monoclinic I2 Nb1 Se2 (#12), nanosheet, 1 layer
functional: HSE12
calculated minimum vertical band gap: 2.408 eV

orthorhombic Al2 Y1 Zn2 (#69)
functional: DFT (PBEsol)
calculated energy gap: 0.00 eV

orthorhombic ordered Hf0.5Ti0.5C (#59)
functional: DFT (r2SCAN)
E_f: -1.04 eV/atom

tetragonal Ge1 Nb1 Ti1 (#129), Mg incorporated on the Ti sublattice, 1 in 8
functional: DFT (r2SCAN)
a: 3.668 Å
lattice parameter c: 7.330 Å
mean dopant-site bond length (CN = 8): 2.648 Å
per-atom volume change ΔV/V0: 0.588 %